## m-HfO2(-111), initially bare, θ(HCl) = 6.9 nm⁻², cell area 1.31 nm²
r2SCAN+rVV10 results
remark: a rebuilt layer, which a real surface needn't reach; from a provisional projection
bond-averaged Cl-Hf ICOHP for added Cl atoms with Hf coordination number 1: -3.88 eV
ICOBI-derived mean bond order of Cl–Hf bonds formed by added Cl having 1 Hf in the first coordination shell: 0.61